Computed values

(V_N + F) near the interface of GaN(0001) with overlying Al₂O₃, 0.9 Å into the GaN from interface 2, the N face, (000-1), of GaN against Al2O3
functional: HSE06
remark: one site in one model; a metastable level; this method missed its lab check
transition level above valence band of GaN (+1/0): 2.23 eV